According to r2SCAN meta-GGA, the In–Ga complex (In_Ga–Ga_i) in beta-Ga2O3 [No. 12] has a metastable E(+3/+2) - E_VBM of 2.70 eV and a metastable E(+2/+1) - E_VBM of 2.58 eV.
According to HSE06 hybrid DFT, the Ca–Cu complex (Ca_Hf–Cu_i) in baddeleyite-type HfO2 has a metastable E(-1/-2) - E_VBM of 5.31 eV, a metastable E_CBM - E(-1/-2) of 0.38 eV, a metastable E(-2/-3) - E_VBM of 5.06 eV and a metastable E_CBM - E(-2/-3) of 0.62 eV.
At the r2SCAN meta-GGA level, Sr on Hf's site next to Ta on Hf's site in HfZrO4 [Pc] (an ordered alloy) shows a metastable E(0/-1) - E_VBM of 0.26 eV and a metastable E(-3/-4) - E_VBM of 4.67 eV.
According to r2SCAN meta-GGA, the Ge–Mg complex (GeZr–MgZr) in m-ZrO2 (remark: the host may rearrange around Ge_Zr–Mg_Zr(0)) has a metastable E(0/-1) - E_VBM of 0.93 eV.